Cs₄FeO₂I₂ [Immm]; r²SCAN+rVV10; largest atom-resolved magnetic moment: 2.80 μB; magnetization: 0.00 T; min(E_non-FM) − EFM: -339 meV per magnetic atom
ScIrF₆ [Fm3̄m]; HSE06; theoretical band gap: 4.13 eV
La₂Ti₂SiO₉ [C2/m]; r²SCAN; magnetization M: 0.00 Bohr magnetons per atom
Rb₂Cu₃ScF₁₂ [P1]; r²SCAN (remark: the magnetic order is undecided); largest atom-resolved magnetic moment: 1.07 μB; magnetization: 0.05 T; magnitude of the spin polarisation of the Fermi-level density of states: 47 %; min(E_non-FM) − EFM: -9 meV per magnetic atom